Calculated properties

Crystal & Space group & Method & Remark & Highest-frequency Γ mode without LO–TO splitting [1/cm] \\
\hline
Cu$_8$NiCo & P2/m & GGA-PBEsol & without LO-TO splitting & 279 \\